Relaxed structures from a DFT study of these cases:
- the reaction CuCl(PMe3)* + H* (on O) → Cu vacancy holding 1 H + CuCl(PMe3)(g) at a top Cu atom (originally bonded to 1 O) on bare Cu2O(111)
- the reaction Cu* + HCl(g) + PMe3(g) → Cu vacancy holding 1 H + CuCl(PMe3)(g) at a top Cu atom (originally bonded to 1 O) on bare Cu2O(111)
- the vacancy left by removing a top Cu atom (originally bonded to 1 O) and putting 1 H in its place on bare Cu2O(111)
- the etch reaction 1/2 Cu2O(s) + HCl(g) + PMe3(g) → CuCl(PMe3)(g) + 0.5 H2O(g) of bulk Cu2O (Pn-3m)
- a top Cu atom (originally bonded to 1 O) carrying 1 Cl and 1 PMe3 (the surface has 1 H on its O atoms) on bare Cu2O(111)

They can include metastable forms and reference structures, such as a clean host or a free molecule. Learned potentials proposed many of the starting structures, and made any amorphous part.

A slab (C3ClCu64H10O32P), relaxed in r2SCAN+rVV10 with the first 48 atoms held:
111
Lattice="11.9648 0 0 -5.9824 10.3618 0 0 0 27.5" pbc="T T F"
O 3.5 1.739 6
O 9.482 1.739 6
O 0.509 6.92 6
O 6.491 6.92 6
Cu -1.04 2.603 6.627
Cu 4.942 2.603 6.627
Cu -4.031 7.784 6.627
Cu 1.951 7.784 6.627
Cu 3.378 0.077 6.687
Cu 9.361 0.077 6.687
Cu 2.124 2.662 6.716
Cu 8.107 2.662 6.716
Cu 0.387 5.258 6.687
Cu 6.369 5.258 6.687
Cu -0.867 7.843 6.716
Cu 5.116 7.843 6.716
O 0.505 3.472 7.111
O 6.487 3.472 7.111
O -2.486 8.653 7.111
O 3.496 8.653 7.111
Cu -2.011 4.684 7.224
Cu 3.971 4.684 7.224
Cu -5.002 9.865 7.224
Cu 0.98 9.865 7.224
O -0.15 0.395 8.472
O 5.833 0.395 8.472
O -3.141 5.576 8.472
O 2.841 5.576 8.472
Cu 0.05 3.676 8.914
Cu 6.032 3.676 8.914
Cu -2.941 8.857 8.914
Cu 3.041 8.857 8.914
Cu 1.334 1.229 9.211
Cu 4.325 1.218 9.158
Cu 7.316 1.229 9.211
Cu 10.307 1.218 9.158
Cu -1.658 6.41 9.211
Cu 1.334 6.399 9.158
Cu 4.325 6.41 9.211
Cu 7.316 6.399 9.158
Cu 2.772 3.872 9.252
Cu 8.754 3.872 9.252
Cu -0.219 9.053 9.252
Cu 5.763 9.053 9.252
O 2.842 2.11 9.836
O 8.824 2.11 9.836
O -0.149 7.291 9.836
O 5.833 7.291 9.836
O 5.647 3.923 10.725
O -3.387 9.053 10.719
O -0.113 3.609 10.772
O 2.882 8.957 10.781
Cu -3.17 7.262 11.189
Cu 7.235 4.673 11.325
Cu 1.313 9.826 11.285
Cu -1.835 9.901 11.277
Cu -4.97 9.99 11.343
Cu 4.466 9.995 11.315
Cu -0.227 1.757 11.434
Cu 5.724 2.168 11.372
Cu -1.599 4.536 11.379
Cu 4.158 4.748 11.499
Cu 2.78 7.254 11.547
Cu 8.595 1.739 11.606
Cu 1.304 4.579 11.558
Cu 5.775 7.594 11.642
Cu 2.857 1.993 11.66
Cu -0.337 7.065 11.651
O 5.733 0.364 11.807
O -3.134 5.469 11.831
O 2.711 5.561 12.337
Cu 11.702 0.236 13.273
Cu 8.112 6.352 13.341
O 8.351 1.557 13.423
O -0.584 6.714 13.44
Cu -0.337 9.647 13.367
O 2.995 1.925 13.494
O 5.593 7.56 13.462
Cu 10.065 2.21 13.577
Cu 1.217 2.43 13.613
Cu 7.097 2.862 13.622
Cu 4.432 3.052 13.7
Cu -0.481 4.85 13.684
Cu 5.734 5.73 13.669
Cu 3.068 0.121 13.869
Cu 2.181 10.175 13.939
O -0.418 3.062 14.036
Cu -1.928 7.835 13.982
Cu 3.905 8.131 13.984
Cu 0.866 7.698 14.06
Cu -4.802 8.334 14.126
O 5.874 4.02 14.234
Cu 3.278 5.69 14.246
O 2.302 8.566 14.72
O -3.168 8.902 14.705
O 5.888 9.742 14.956
Cl 1.312 5.109 15.259
H -5.745 10.348 15.628
H 6.607 5.973 16.149
P 4.177 5.917 16.28
H 5.91 7.607 16.303
H 4.948 3.665 16.554
C 5.838 6.571 16.641
H 3.077 7.953 16.934
H 3.233 3.82 17.005
C 4.217 4.283 17.077
H 2.144 6.536 17.419
C 3.147 6.953 17.362
H 5.999 6.536 17.722
H 4.503 4.387 18.126
H 3.597 6.996 18.356

A slab (C3ClCu64H10O32P), relaxed in r2SCAN+rVV10 with the first 48 atoms held:
111
Lattice="11.9648 0 0 -5.9824 10.3618 0 0 0 27.5" pbc="T T F"
O 3.5 1.739 6
O 9.482 1.739 6
O 0.509 6.92 6
O 6.491 6.92 6
Cu -1.04 2.603 6.627
Cu 4.942 2.603 6.627
Cu -4.031 7.784 6.627
Cu 1.951 7.784 6.627
Cu 3.378 0.077 6.687
Cu 9.361 0.077 6.687
Cu 2.124 2.662 6.716
Cu 8.107 2.662 6.716
Cu 0.387 5.258 6.687
Cu 6.369 5.258 6.687
Cu -0.867 7.843 6.716
Cu 5.116 7.843 6.716
O 0.505 3.472 7.111
O 6.487 3.472 7.111
O -2.486 8.653 7.111
O 3.496 8.653 7.111
Cu -2.011 4.684 7.224
Cu 3.971 4.684 7.224
Cu -5.002 9.865 7.224
Cu 0.98 9.865 7.224
O -0.15 0.395 8.472
O 5.833 0.395 8.472
O -3.141 5.576 8.472
O 2.841 5.576 8.472
Cu 0.05 3.676 8.914
Cu 6.032 3.676 8.914
Cu -2.941 8.857 8.914
Cu 3.041 8.857 8.914
Cu 1.334 1.229 9.211
Cu 4.325 1.218 9.158
Cu 7.316 1.229 9.211
Cu 10.307 1.218 9.158
Cu -1.658 6.41 9.211
Cu 1.334 6.399 9.158
Cu 4.325 6.41 9.211
Cu 7.316 6.399 9.158
Cu 2.772 3.872 9.252
Cu 8.754 3.872 9.252
Cu -0.219 9.053 9.252
Cu 5.763 9.053 9.252
O 2.842 2.11 9.836
O 8.824 2.11 9.836
O -0.149 7.291 9.836
O 5.833 7.291 9.836
O 5.646 3.938 10.725
O -3.393 9.055 10.722
O -0.131 3.604 10.77
O 2.872 8.949 10.78
Cu -3.162 7.263 11.189
Cu 7.238 4.679 11.339
Cu 1.314 9.829 11.298
Cu -1.834 9.907 11.265
Cu -4.987 9.988 11.347
Cu 4.458 9.98 11.312
Cu -0.256 1.743 11.418
Cu 5.717 2.181 11.373
Cu -1.6 4.549 11.381
Cu 1.281 4.583 11.541
Cu 4.155 4.754 11.515
Cu 2.771 7.241 11.539
Cu 8.601 1.78 11.614
Cu -0.354 7.067 11.643
Cu 5.741 7.552 11.648
Cu 2.913 1.986 11.658
O 5.734 0.373 11.803
O -3.129 5.473 11.859
O 2.681 5.549 12.34
Cu 11.679 0.251 13.268
Cu 8.059 6.383 13.327
O 8.379 1.608 13.436
O -0.632 6.744 13.429
Cu -0.397 9.693 13.383
O 3.034 1.906 13.495
O 5.545 7.571 13.47
Cu 10.083 2.282 13.581
Cu 1.26 2.423 13.586
Cu 7.104 2.894 13.635
Cu 4.447 3.061 13.707
Cu -0.404 4.89 13.651
Cu 5.695 5.737 13.661
Cu 3.059 0.111 13.91
Cu 3.846 8.14 13.949
Cu 2.167 10.222 13.925
O -0.36 3.101 13.977
Cu 0.818 7.73 14.048
Cu -1.972 7.86 13.993
Cu 3.221 5.677 14.242
Cu 7.113 8.341 14.156
O 5.875 4.041 14.258
O 2.255 8.602 14.689
O -3.216 8.9 14.751
O 5.886 9.781 14.954
Cl 1.195 5.237 15.351
H 0.294 0.013 15.606
H 6.587 5.842 16.137
P 4.155 5.897 16.274
H 5.965 7.506 16.304
H 4.829 3.619 16.594
C 5.848 6.471 16.634
H 3.174 8 16.913
H 3.113 3.847 17.009
C 4.112 4.273 17.093
C 3.187 7 17.349
H 2.161 6.646 17.416
H 6.009 6.425 17.714
H 4.382 4.378 18.147
H 3.642 7.028 18.341

A slab (C3ClCu64H10O32P), relaxed in r2SCAN+rVV10 with the first 48 atoms held:
111
Lattice="11.9648 0 0 -5.9824 10.3618 0 0 0 27.5" pbc="T T F"
O 3.5 1.739 6
O 9.482 1.739 6
O 0.509 6.92 6
O 6.491 6.92 6
Cu -1.04 2.603 6.627
Cu 4.942 2.603 6.627
Cu -4.031 7.784 6.627
Cu 1.951 7.784 6.627
Cu 3.378 0.077 6.687
Cu 9.361 0.077 6.687
Cu 2.124 2.662 6.716
Cu 8.107 2.662 6.716
Cu 0.387 5.258 6.687
Cu 6.369 5.258 6.687
Cu -0.867 7.843 6.716
Cu 5.116 7.843 6.716
O 0.505 3.472 7.111
O 6.487 3.472 7.111
O -2.486 8.653 7.111
O 3.496 8.653 7.111
Cu -2.011 4.684 7.224
Cu 3.971 4.684 7.224
Cu -5.002 9.865 7.224
Cu 0.98 9.865 7.224
O -0.15 0.395 8.472
O 5.833 0.395 8.472
O -3.141 5.576 8.472
O 2.841 5.576 8.472
Cu 0.05 3.676 8.914
Cu 6.032 3.676 8.914
Cu -2.941 8.857 8.914
Cu 3.041 8.857 8.914
Cu 1.334 1.229 9.211
Cu 4.325 1.218 9.158
Cu 7.316 1.229 9.211
Cu 10.307 1.218 9.158
Cu -1.658 6.41 9.211
Cu 1.334 6.399 9.158
Cu 4.325 6.41 9.211
Cu 7.316 6.399 9.158
Cu 2.772 3.872 9.252
Cu 8.754 3.872 9.252
Cu -0.219 9.053 9.252
Cu 5.763 9.053 9.252
O 2.842 2.11 9.836
O 8.824 2.11 9.836
O -0.149 7.291 9.836
O 5.833 7.291 9.836
O 5.646 3.924 10.725
O -3.387 9.054 10.719
O -0.114 3.609 10.772
O 2.882 8.956 10.781
Cu -3.169 7.263 11.188
Cu 7.234 4.674 11.325
Cu 1.313 9.826 11.284
Cu -1.835 9.902 11.278
Cu -4.97 9.99 11.344
Cu 4.467 9.994 11.314
Cu -0.228 1.757 11.434
Cu 5.723 2.169 11.371
Cu -1.6 4.535 11.379
Cu 4.157 4.749 11.499
Cu 2.779 7.254 11.548
Cu 8.601 1.735 11.606
Cu 1.302 4.578 11.559
Cu 5.773 7.593 11.643
Cu 2.855 1.994 11.66
Cu -0.339 7.068 11.651
O 5.733 0.365 11.807
O -3.135 5.47 11.831
O 2.709 5.56 12.338
Cu 11.702 0.236 13.274
Cu 8.109 6.354 13.338
O 8.355 1.552 13.422
O -0.587 6.717 13.44
Cu -0.333 9.646 13.365
O 2.993 1.929 13.494
O 5.588 7.556 13.462
Cu 10.066 2.21 13.579
Cu 1.214 2.433 13.614
Cu 7.1 2.857 13.619
Cu 4.432 3.052 13.699
Cu -0.484 4.853 13.685
Cu 5.732 5.727 13.667
Cu 3.062 0.124 13.866
Cu 2.181 10.172 13.942
O -0.419 3.066 14.04
Cu -1.933 7.837 13.979
Cu 3.901 8.129 13.988
Cu 0.863 7.697 14.065
Cu -4.808 8.334 14.124
O 5.878 4.016 14.231
Cu 3.279 5.685 14.246
O 2.299 8.564 14.727
O -3.174 8.904 14.701
O 5.879 9.738 14.955
Cl 1.309 5.119 15.262
H -5.756 10.342 15.63
H 6.611 5.945 16.144
P 4.181 5.905 16.279
H 5.926 7.584 16.302
H 4.939 3.648 16.551
C 5.848 6.547 16.639
H 3.095 7.949 16.935
H 3.224 3.813 17
C 4.211 4.27 17.074
H 2.156 6.538 17.425
C 3.161 6.948 17.363
H 6.01 6.51 17.719
H 4.497 4.371 18.123
H 3.615 6.989 18.356

A slab (C3ClCu64H10O32P), relaxed in r2SCAN+rVV10 with the first 48 atoms held:
111
Lattice="11.9648 0 0 -5.9824 10.3618 0 0 0 27.5" pbc="T T F"
O 3.5 1.739 6
O 9.482 1.739 6
O 0.509 6.92 6
O 6.491 6.92 6
Cu -1.04 2.603 6.627
Cu 4.942 2.603 6.627
Cu -4.031 7.784 6.627
Cu 1.951 7.784 6.627
Cu 3.378 0.077 6.687
Cu 9.361 0.077 6.687
Cu 2.124 2.662 6.716
Cu 8.107 2.662 6.716
Cu 0.387 5.258 6.687
Cu 6.369 5.258 6.687
Cu -0.867 7.843 6.716
Cu 5.116 7.843 6.716
O 0.505 3.472 7.111
O 6.487 3.472 7.111
O -2.486 8.653 7.111
O 3.496 8.653 7.111
Cu -2.011 4.684 7.224
Cu 3.971 4.684 7.224
Cu -5.002 9.865 7.224
Cu 0.98 9.865 7.224
O -0.15 0.395 8.472
O 5.833 0.395 8.472
O -3.141 5.576 8.472
O 2.841 5.576 8.472
Cu 0.05 3.676 8.914
Cu 6.032 3.676 8.914
Cu -2.941 8.857 8.914
Cu 3.041 8.857 8.914
Cu 1.334 1.229 9.211
Cu 4.325 1.218 9.158
Cu 7.316 1.229 9.211
Cu 10.307 1.218 9.158
Cu -1.658 6.41 9.211
Cu 1.334 6.399 9.158
Cu 4.325 6.41 9.211
Cu 7.316 6.399 9.158
Cu 2.772 3.872 9.252
Cu 8.754 3.872 9.252
Cu -0.219 9.053 9.252
Cu 5.763 9.053 9.252
O 2.842 2.11 9.836
O 8.824 2.11 9.836
O -0.149 7.291 9.836
O 5.833 7.291 9.836
O 5.646 3.938 10.725
O -3.393 9.055 10.722
O -0.131 3.604 10.77
O 2.872 8.948 10.78
Cu -3.161 7.263 11.189
Cu 7.238 4.679 11.339
Cu 1.314 9.829 11.298
Cu -1.834 9.907 11.265
Cu -4.987 9.988 11.346
Cu 4.458 9.98 11.312
Cu -0.257 1.744 11.419
Cu 5.717 2.181 11.373
Cu -1.6 4.55 11.382
Cu 1.281 4.583 11.541
Cu 4.155 4.754 11.515
Cu 2.771 7.241 11.54
Cu 8.602 1.78 11.614
Cu -0.353 7.067 11.644
Cu 5.741 7.553 11.648
Cu 2.913 1.986 11.659
O 5.734 0.372 11.803
O -3.129 5.473 11.86
O 2.682 5.548 12.341
Cu 11.679 0.251 13.268
Cu 8.06 6.384 13.328
O 8.379 1.61 13.435
O -0.63 6.745 13.429
Cu -0.399 9.694 13.385
O 3.033 1.906 13.495
O 5.546 7.572 13.47
Cu 10.083 2.283 13.581
Cu 1.259 2.424 13.586
Cu 7.104 2.895 13.634
Cu 4.447 3.061 13.706
Cu -0.402 4.891 13.652
Cu 5.695 5.737 13.661
Cu 3.058 0.111 13.911
Cu 3.847 8.141 13.949
Cu 2.168 10.223 13.924
O -0.36 3.102 13.978
Cu 0.819 7.732 14.046
Cu -1.971 7.86 13.994
Cu 3.222 5.677 14.242
Cu 7.113 8.341 14.156
O 5.874 4.041 14.257
O 2.257 8.604 14.689
O -3.215 8.9 14.751
O 5.886 9.782 14.954
Cl 1.199 5.233 15.351
H 0.292 0.014 15.607
H 6.588 5.84 16.138
P 4.156 5.897 16.274
H 5.967 7.505 16.302
H 4.828 3.619 16.596
C 5.849 6.471 16.634
H 3.176 8.001 16.912
H 3.113 3.848 17.011
C 4.113 4.274 17.095
C 3.189 7.002 17.348
H 2.162 6.648 17.414
H 6.009 6.426 17.714
H 4.383 4.379 18.148
H 3.643 7.029 18.341

A slab (C3ClCu64H10O32P), relaxed in r2SCAN+rVV10 with the first 48 atoms held:
111
Lattice="11.9648 0 0 -5.9824 10.3618 0 0 0 27.5" pbc="T T F"
O 3.5 1.739 6
O 9.482 1.739 6
O 0.509 6.92 6
O 6.491 6.92 6
Cu -1.04 2.603 6.627
Cu 4.942 2.603 6.627
Cu -4.031 7.784 6.627
Cu 1.951 7.784 6.627
Cu 3.378 0.077 6.687
Cu 9.361 0.077 6.687
Cu 2.124 2.662 6.716
Cu 8.107 2.662 6.716
Cu 0.387 5.258 6.687
Cu 6.369 5.258 6.687
Cu -0.867 7.843 6.716
Cu 5.116 7.843 6.716
O 0.505 3.472 7.111
O 6.487 3.472 7.111
O -2.486 8.653 7.111
O 3.496 8.653 7.111
Cu -2.011 4.684 7.224
Cu 3.971 4.684 7.224
Cu -5.002 9.865 7.224
Cu 0.98 9.865 7.224
O -0.15 0.395 8.472
O 5.833 0.395 8.472
O -3.141 5.576 8.472
O 2.841 5.576 8.472
Cu 0.05 3.676 8.914
Cu 6.032 3.676 8.914
Cu -2.941 8.857 8.914
Cu 3.041 8.857 8.914
Cu 1.334 1.229 9.211
Cu 4.325 1.218 9.158
Cu 7.316 1.229 9.211
Cu 10.307 1.218 9.158
Cu -1.658 6.41 9.211
Cu 1.334 6.399 9.158
Cu 4.325 6.41 9.211
Cu 7.316 6.399 9.158
Cu 2.772 3.872 9.252
Cu 8.754 3.872 9.252
Cu -0.219 9.053 9.252
Cu 5.763 9.053 9.252
O 2.842 2.11 9.836
O 8.824 2.11 9.836
O -0.149 7.291 9.836
O 5.833 7.291 9.836
O 5.648 3.923 10.726
O -3.388 9.052 10.719
O -0.112 3.609 10.772
O 2.88 8.956 10.781
Cu -3.169 7.261 11.189
Cu 7.236 4.672 11.326
Cu 1.312 9.827 11.284
Cu -1.837 9.901 11.278
Cu -4.971 9.989 11.345
Cu 4.465 9.994 11.314
Cu -0.23 1.757 11.434
Cu 5.722 2.168 11.372
Cu -1.598 4.535 11.379
Cu 4.159 4.747 11.5
Cu 2.781 7.254 11.546
Cu 8.598 1.738 11.606
Cu 1.306 4.578 11.556
Cu 5.771 7.594 11.643
Cu 2.858 1.996 11.661
Cu -0.339 7.066 11.651
O 5.731 0.364 11.807
O -3.133 5.468 11.833
O 2.712 5.56 12.336
Cu 11.698 0.235 13.272
Cu 8.11 6.352 13.341
O 8.351 1.556 13.422
O -0.587 6.714 13.439
Cu -0.335 9.647 13.366
O 2.995 1.927 13.494
O 5.589 7.559 13.463
Cu 10.063 2.213 13.58
Cu 1.216 2.431 13.611
Cu 7.097 2.861 13.623
Cu 4.432 3.053 13.7
Cu -0.478 4.85 13.682
Cu 5.733 5.729 13.671
Cu 3.065 0.122 13.866
Cu 2.179 10.175 13.939
O -0.419 3.062 14.038
Cu -1.931 7.836 13.979
Cu 3.901 8.132 13.984
Cu 0.863 7.696 14.062
Cu -4.805 8.333 14.126
O 5.875 4.019 14.236
Cu 3.278 5.686 14.245
O 2.299 8.566 14.721
O -3.172 8.903 14.702
O 5.887 9.743 14.955
Cl 1.308 5.117 15.262
H -5.742 10.35 15.625
H 6.608 5.981 16.15
P 4.178 5.913 16.28
H 5.903 7.612 16.305
H 4.957 3.664 16.557
C 5.836 6.575 16.643
H 3.044 7.937 16.922
H 3.241 3.813 17.003
C 4.222 4.28 17.077
H 2.149 6.506 17.437
C 3.142 6.943 17.362
H 5.997 6.54 17.723
H 4.506 4.385 18.127
H 3.603 7.008 18.349

A slab (C3ClCu64H10O32P), relaxed in r2SCAN+rVV10 with the first 48 atoms held:
111
Lattice="11.9648 0 0 -5.9824 10.3618 0 0 0 27.5" pbc="T T F"
O 3.5 1.739 6
O 9.482 1.739 6
O 0.509 6.92 6
O 6.491 6.92 6
Cu -1.04 2.603 6.627
Cu 4.942 2.603 6.627
Cu -4.031 7.784 6.627
Cu 1.951 7.784 6.627
Cu 3.378 0.077 6.687
Cu 9.361 0.077 6.687
Cu 2.124 2.662 6.716
Cu 8.107 2.662 6.716
Cu 0.387 5.258 6.687
Cu 6.369 5.258 6.687
Cu -0.867 7.843 6.716
Cu 5.116 7.843 6.716
O 0.505 3.472 7.111
O 6.487 3.472 7.111
O -2.486 8.653 7.111
O 3.496 8.653 7.111
Cu -2.011 4.684 7.224
Cu 3.971 4.684 7.224
Cu -5.002 9.865 7.224
Cu 0.98 9.865 7.224
O -0.15 0.395 8.472
O 5.833 0.395 8.472
O -3.141 5.576 8.472
O 2.841 5.576 8.472
Cu 0.05 3.676 8.914
Cu 6.032 3.676 8.914
Cu -2.941 8.857 8.914
Cu 3.041 8.857 8.914
Cu 1.334 1.229 9.211
Cu 4.325 1.218 9.158
Cu 7.316 1.229 9.211
Cu 10.307 1.218 9.158
Cu -1.658 6.41 9.211
Cu 1.334 6.399 9.158
Cu 4.325 6.41 9.211
Cu 7.316 6.399 9.158
Cu 2.772 3.872 9.252
Cu 8.754 3.872 9.252
Cu -0.219 9.053 9.252
Cu 5.763 9.053 9.252
O 2.842 2.11 9.836
O 8.824 2.11 9.836
O -0.149 7.291 9.836
O 5.833 7.291 9.836
O 5.646 3.938 10.725
O -3.393 9.055 10.722
O -0.131 3.604 10.769
O 2.872 8.949 10.78
Cu -3.162 7.263 11.189
Cu 7.238 4.679 11.339
Cu 1.314 9.829 11.298
Cu -1.834 9.907 11.265
Cu -4.987 9.988 11.346
Cu 4.458 9.98 11.311
Cu -0.257 1.744 11.418
Cu 5.718 2.181 11.373
Cu -1.6 4.55 11.381
Cu 1.281 4.583 11.541
Cu 4.155 4.754 11.515
Cu 2.771 7.241 11.539
Cu 8.601 1.779 11.614
Cu -0.354 7.067 11.643
Cu 5.741 7.553 11.648
Cu 2.913 1.985 11.659
O 5.734 0.372 11.803
O -3.129 5.473 11.86
O 2.681 5.549 12.34
Cu 11.678 0.251 13.268
Cu 8.06 6.383 13.328
O 8.379 1.608 13.436
O -0.632 6.745 13.429
Cu -0.398 9.693 13.384
O 3.034 1.905 13.495
O 5.545 7.571 13.47
Cu 10.083 2.282 13.581
Cu 1.26 2.423 13.586
Cu 7.105 2.894 13.635
Cu 4.448 3.061 13.706
Cu -0.403 4.891 13.651
Cu 5.695 5.737 13.66
Cu 3.059 0.111 13.912
Cu 2.167 10.222 13.925
O -0.359 3.101 13.976
Cu 0.818 7.731 14.048
Cu -1.972 7.86 13.994
Cu 3.846 8.14 13.95
Cu 3.221 5.677 14.242
Cu 7.112 8.34 14.156
O 5.875 4.041 14.257
O 2.255 8.603 14.69
O -3.217 8.9 14.752
O 5.885 9.781 14.954
Cl 1.195 5.237 15.352
H 0.291 0.013 15.607
H 6.587 5.839 16.135
P 4.155 5.893 16.274
H 5.964 7.503 16.304
H 4.826 3.614 16.589
C 5.848 6.468 16.634
H 3.169 7.994 16.912
H 3.112 3.845 17.009
C 4.112 4.268 17.092
H 2.163 6.638 17.421
C 3.188 6.996 17.35
H 6.01 6.42 17.713
H 4.385 4.371 18.144
H 3.646 7.027 18.341

A slab (C3ClCu64H10O32P), relaxed in r2SCAN+rVV10 with the first 48 atoms held:
111
Lattice="11.9648 0 0 -5.9824 10.3618 0 0 0 27.5" pbc="T T F"
O 3.5 1.739 6
O 9.482 1.739 6
O 0.509 6.92 6
O 6.491 6.92 6
Cu -1.04 2.603 6.627
Cu 4.942 2.603 6.627
Cu -4.031 7.784 6.627
Cu 1.951 7.784 6.627
Cu 3.378 0.077 6.687
Cu 9.361 0.077 6.687
Cu 2.124 2.662 6.716
Cu 8.107 2.662 6.716
Cu 0.387 5.258 6.687
Cu 6.369 5.258 6.687
Cu -0.867 7.843 6.716
Cu 5.116 7.843 6.716
O 0.505 3.472 7.111
O 6.487 3.472 7.111
O -2.486 8.653 7.111
O 3.496 8.653 7.111
Cu -2.011 4.684 7.224
Cu 3.971 4.684 7.224
Cu -5.002 9.865 7.224
Cu 0.98 9.865 7.224
O -0.15 0.395 8.472
O 5.833 0.395 8.472
O -3.141 5.576 8.472
O 2.841 5.576 8.472
Cu 0.05 3.676 8.914
Cu 6.032 3.676 8.914
Cu -2.941 8.857 8.914
Cu 3.041 8.857 8.914
Cu 1.334 1.229 9.211
Cu 4.325 1.218 9.158
Cu 7.316 1.229 9.211
Cu 10.307 1.218 9.158
Cu -1.658 6.41 9.211
Cu 1.334 6.399 9.158
Cu 4.325 6.41 9.211
Cu 7.316 6.399 9.158
Cu 2.772 3.872 9.252
Cu 8.754 3.872 9.252
Cu -0.219 9.053 9.252
Cu 5.763 9.053 9.252
O 2.842 2.11 9.836
O 8.824 2.11 9.836
O -0.149 7.291 9.836
O 5.833 7.291 9.836
O 5.625 3.842 10.713
O 2.746 8.938 10.739
O -3.212 9.023 10.732
O -0.125 3.818 10.751
Cu -1.73 10.046 11.208
Cu -1.64 4.696 11.346
Cu 7.165 4.66 11.313
Cu -0.178 2.08 11.413
Cu -3.168 7.268 11.363
Cu 1.286 9.888 11.399
Cu 5.739 2.135 11.453
Cu 1.344 4.738 11.471
Cu 4.175 4.719 11.495
Cu 2.764 7.216 11.461
Cu 4.239 9.805 11.457
Cu -4.693 9.873 11.451
Cu 8.723 1.886 11.656
Cu 2.953 2.092 11.664
Cu 5.926 7.45 11.668
Cu -0.303 7.157 11.756
O 8.721 5.472 11.859
O 11.729 0.347 12.083
O 5.777 0.399 12.075
O 2.765 5.576 12.265
Cu -0.621 9.244 13.177
Cu -0.14 5.472 13.44
O 8.722 1.819 13.493
O 2.983 2.089 13.504
O 6.047 7.615 13.506
Cu 1.328 2.894 13.58
Cu 1.112 7.646 13.595
Cu 10.243 2.855 13.676
Cu 7.349 3.016 13.727
Cu 4.507 3.097 13.683
Cu -3.014 5.455 13.696
Cu 6.061 5.789 13.723
Cu 4.293 8.178 13.706
Cu -4.211 8.315 13.688
Cu 2.688 10.348 13.749
Cu 3.108 0.277 13.767
Cu -0.183 0.552 13.928
O -0.196 3.733 14.148
Cu -1.391 7.313 14.112
O 5.954 4.058 14.158
O 2.6 8.593 14.171
O -2.547 8.913 14.153
H 2.612 5.521 14.882
O -2.349 6.024 15.328
H 3.764 4.574 15.834
H -3.014 6.516 15.825
C 2.963 5.316 15.899
Cl -0.138 0.923 16.032
Cu 0.51 3.085 15.967
H 3.363 6.239 16.327
H 0.135 6.474 16.308
P 1.601 4.667 16.923
C 0.595 6.149 17.245
H 1.213 6.956 17.646
H -0.208 5.912 17.943
H 3.125 3.537 18.419
C 2.417 4.359 18.524
H 2.947 5.251 18.867
H 1.671 4.075 19.266

A slab (C3ClCu64H10O32P, net moment 2 μB), relaxed in r2SCAN+rVV10 with the first 48 atoms held:
111
Lattice="11.9648 0 0 -5.9824 10.3618 0 0 0 27.5" pbc="T T F"
O 3.5 1.739 6
O 9.482 1.739 6
O 0.509 6.92 6
O 6.491 6.92 6
Cu -1.04 2.603 6.627
Cu 4.942 2.603 6.627
Cu -4.031 7.784 6.627
Cu 1.951 7.784 6.627
Cu 3.378 0.077 6.687
Cu 9.361 0.077 6.687
Cu 2.124 2.662 6.716
Cu 8.107 2.662 6.716
Cu 0.387 5.258 6.687
Cu 6.369 5.258 6.687
Cu -0.867 7.843 6.716
Cu 5.116 7.843 6.716
O 0.505 3.472 7.111
O 6.487 3.472 7.111
O -2.486 8.653 7.111
O 3.496 8.653 7.111
Cu -2.011 4.684 7.224
Cu 3.971 4.684 7.224
Cu -5.002 9.865 7.224
Cu 0.98 9.865 7.224
O -0.15 0.395 8.472
O 5.833 0.395 8.472
O -3.141 5.576 8.472
O 2.841 5.576 8.472
Cu 0.05 3.676 8.914
Cu 6.032 3.676 8.914
Cu -2.941 8.857 8.914
Cu 3.041 8.857 8.914
Cu 1.334 1.229 9.211
Cu 4.325 1.218 9.158
Cu 7.316 1.229 9.211
Cu 10.307 1.218 9.158
Cu -1.658 6.41 9.211
Cu 1.334 6.399 9.158
Cu 4.325 6.41 9.211
Cu 7.316 6.399 9.158
Cu 2.772 3.872 9.252
Cu 8.754 3.872 9.252
Cu -0.219 9.053 9.252
Cu 5.763 9.053 9.252
O 2.842 2.11 9.836
O 8.824 2.11 9.836
O -0.149 7.291 9.836
O 5.833 7.291 9.836
O 5.612 3.842 10.712
O 2.731 8.926 10.737
O -3.218 9.019 10.73
O -0.121 3.822 10.752
Cu -1.738 10.047 11.207
Cu 7.151 4.652 11.33
Cu -0.196 2.083 11.416
Cu -1.643 4.686 11.356
Cu -3.179 7.263 11.358
Cu 1.281 9.89 11.403
Cu 5.728 2.147 11.482
Cu 1.34 4.746 11.478
Cu 4.18 4.713 11.535
Cu 2.775 7.22 11.5
Cu 4.22 9.788 11.465
Cu -4.701 9.862 11.458
Cu 8.714 1.932 11.659
Cu 2.904 2.057 11.662
Cu 5.9 7.431 11.668
Cu -0.325 7.158 11.754
O 8.713 5.466 11.855
O 11.711 0.341 12.069
O 5.77 0.404 12.078
O 2.764 5.573 12.282
Cu -0.639 9.264 13.184
Cu -0.133 5.485 13.45
O 8.681 1.878 13.498
O 2.908 2.024 13.5
O 5.987 7.558 13.509
Cu 1.27 2.864 13.592
Cu 4.422 3.058 13.65
Cu 1.103 7.666 13.583
Cu 8.655 0.031 13.7
Cu 10.212 2.904 13.67
Cu 7.242 3.011 13.687
Cu -3.049 5.509 13.689
Cu 5.975 5.724 13.696
Cu -4.254 8.233 13.691
Cu 4.248 8.19 13.662
Cu 3.058 0.21 13.751
Cu -0.278 0.532 13.916
Cu -1.405 7.323 14.086
O -0.22 3.755 14.171
O 5.839 4.013 14.213
O 2.571 8.644 14.165
O -2.608 8.859 14.188
H 2.463 5.521 14.864
O -2.383 6.031 15.328
H 3.681 4.614 15.768
H -3.029 6.557 15.816
C 2.854 5.322 15.867
Cl -0.24 0.884 16.022
Cu 0.466 3.019 15.985
H 3.231 6.258 16.29
H -0.033 6.345 16.406
P 1.555 4.612 16.93
C 0.502 6.047 17.311
H 1.105 6.882 17.675
H -0.243 5.774 18.059
H 3.197 3.534 18.334
C 2.449 4.311 18.49
H 2.944 5.222 18.833
H 1.751 3.969 19.254
